Simulation summary

Crystal	Symmetry	Case	Method	Remark	Result
Ta8Ge	I4/mmm	-	r2SCAN+SOC	-	density of states N(E) averaged over approximately EF ± 0.2 eV 0.835 states/eV per atom
Na4LiI5	R-3m	-	mBJ	-	conduction-band effective mass 0.35 m0
LaRuVSi₂	I-4m2	-	PBEsol	without LO-TO splitting	maximum zone-center phonon frequency (no LO-TO splitting) 386 cm^-1
GaSnBi	I4mm	-0.5% biaxial strain in the (100) plane	PBEsol	-	cell volume per atom 24.8 Å³ per atom
A15 V₃Al	-	+1.5% biaxial strain in the (001) plane	PBEsol	-	density of states N(E) averaged over approximately EF ± 0.2 eV 1.589 states/eV per atom; average of the two in-plane principal stresses (tension taken as positive) 1.024 GPa
MnRhNiIn	Pmmm	-	SevenNet-0 (machine-learned potential)	-	cell volume per atom 15.0 Å³ per atom
C10Br22	P-1	-	r2SCAN+D3(BJ)	-	cell volume per atom 25.0 Å³ per atom
MgCu2I4	I-42m	-	LDA	-	cell volume per atom 29.7 Å³ per atom